Simulation summary

| Compound | Space group | System | Functional | Volume [Å³/atom] |
|---|---|---|---|---|
| ordered Ge0.125Si0.875C | P3m1, trigonal | +1.5% uniaxial strain along [0001] | DFT (PBE) | 11 |